Simulation summary

We ran PBEsol on rhombohedral IrLaCs3O6 (#167) and found that its net magnetic moment is 0.00 μB per atom.